DFT results

We ran DFT (r2SCAN) on Pt5Sr3Ba (space group Cmcm) and found that its theoretical density is 9.53 g/cm³, its energy above the lowest-energy combination of other phases is 88 meV per atom, its cohesive energy Ec is 4.82 eV atom⁻¹ and its DOS at EF is 0.33 per eV per atom.

We ran r²SCAN+rVV10 on Fe2KSe3 (space group Cmcm) and found that its net spin moment is 0.00 μB/atom.

We ran DFT (r2SCAN) on ordered In0.25Al0.75N (space group Pmn21) and found that its net spin moment is 0.00 μB/atom.

When TaMgO3 (space group P-1) is calculated with DFT (r2SCAN), the net spin moment is 0.00 μB/atom.

We ran r²SCAN+rVV10 on YMoSbO7 (space group P21/c) and found that its ΔEf is -2.43 eV atom⁻¹.

When In3SbS4 (space group Pmn21) is calculated with r²SCAN+rVV10, the computed min. direct gap is 1.62 eV.

We ran DFT (r2SCAN) on Mn2TcO6 (space group P-31m) and found that its largest local moment is 2.38 μB, its saturation magnetic polarisation Js is 0.00 T and its energy of the lowest non-ferromagnetic order relative to the ferromagnetic state is -87.9 meV per magnetic atom.

We ran the RPA on the bulk modulus (on r²SCAN's orbitals) on V2P (space group Pnma) and found that its bulk modulus K calculated within the RPA is 203 GPa.

When ThVO3 (space group Pnma) is calculated with r²SCAN+U, the bulk elastic modulus is 174 GPa.

When Nb2CeSb4 (space group P21/m) is calculated with r²SCAN+rVV10, the ΔEf is -0.51 eV atom⁻¹.

We ran DFT (r2SCAN) on the (100) surface of spinel CdCr2S4 (space group Fd-3m) and found that its surface formation energy is 0.85 J/m².

When Fe2AlSi (space group P21) is calculated with DFT (r2SCAN), the modulus of rigidity is 100 GPa and the Young's modulus of elasticity is 250 GPa.

We ran DFT (r2SCAN) on Th2SrH6 (space group P4/nmm) and found that its computed E_gap is 0.00 eV.

When the Mn2B5(10-10) surface (space group P63/mmc) (spin-paired calculation) is calculated with DFT (PBEsol), the surface formation energy is 3.31 J/m².

We ran DFT (r2SCAN) on Ba2Si5N8 (space group Pmn21) and found that its bulk elastic modulus is 174 GPa.

When BaSc2Sn3 (space group P-1) is calculated with DFT (r2SCAN), the theoretical density is 5.44 g/cm³, the energy above the lowest-energy combination of other phases is 53 meV per atom, the cohesive energy Ec is 4.01 eV atom⁻¹ and the DOS at EF is 0.38 per eV per atom.